DFT results

DFT-LDA gives Ir2AgRu4 (Imm2) an electronic DOS in a window of about ±0.2 eV centered on the Fermi energy of 0.966 states/eV per atom.
hybrid DFT (HSE06) gives Mg2CoSn (P6_3/mmc) an electronic DOS in a window of about ±0.2 eV centered on the Fermi energy of 0.336 states/eV per atom.